optB86b-vdW on r2SCAN geometries run on cubic RhAl [Pm-3m, #221], Ir impurity, rich limits from the elemental reference phases or the onset of spontaneous vacancy formation, neglecting secondary compound phases (remark: the same calculation in r2SCAN missed its lab check) finished: equilibrium activation energy Q for diffusion via Rh vacancies in the Rh-rich limit, measured from its lowest-energy site = 5.68 eV, Al-rich equilibrium activation enthalpy of diffusion via V_Rh, with its most stable site as the zero of energy = 3.95 eV
HISS run on alpha-quartz SiO2, pair made of a silicon vacancy and a phosphorus-on-silicon substitution (V_Si–P_Si), net spin moment: 1 μB for charge -2, 0 μB for charge -3, metastable defect configuration for charge -2 (remark: one charge is never the lowest (negative U); an unsure charge correction; such values missed their lab check) finished: emission FWHM at 0 K for electron capture in charge state -2 = 0.61 eV, emission FWHM at 0 K for hole capture in charge state -3 = 0.62 eV
G0W0@ωB97X-D3(BJ)//ωB97X-D3(BJ) run on gaseous HfCl(OH)2, name: chlorodihydroxohafnium (remark: not checked against measurements) finished: negative of the energy of occupied level 1 relative to vacuum, counted from the highest, degenerate levels grouped = 7.0 eV, negative of the energy of occupied level 2 relative to vacuum, counted from the highest, degenerate levels grouped = 11.5 eV, negative of the energy of occupied level 3 relative to vacuum, counted from the highest, degenerate levels grouped = 11.6 eV, negative of the energy of occupied level 4 relative to vacuum, counted from the highest, degenerate levels grouped = 12.2 eV, negative of the energy of occupied level 5 relative to vacuum, counted from the highest, degenerate levels grouped = 12.4 eV, negative of the energy of occupied level 6 relative to vacuum, counted from the highest, degenerate levels grouped = 12.6 eV
ωB97M-V//ωB97X-D3(BJ) run on gas-phase dissociative electron attachment e⁻ + Sc(iPr)Cl2 → ScCl2⁻ + iPr (remark: not checked against measurements) finished: 0 K thermochemical threshold energy = 1.08 eV